We ran r²SCAN on Ca₂Au₃In₆ [P-62m, #189] and found that its V/N is 25 A^3/atom. We ran r²SCAN on Fe3RhAs8 [P2/m] and found that its V/N is 16 A^3/atom. We ran r²SCAN on Cu₂CmO₄ [I4₁/a, #88] and found that its V/N is 11 A^3/atom. When CaNi₆As₄ [P-6m2, #187] is calculated with r²SCAN, the V/N is 14 A^3/atom.